Y2RuGe (space group P21/m) by DFT-r2SCAN => formation energy -0.65 eV per atom
K$_4$Ag$_3$O$_6$ (space group C2/m) by DFT-r2SCAN => formation energy -0.87 eV per atom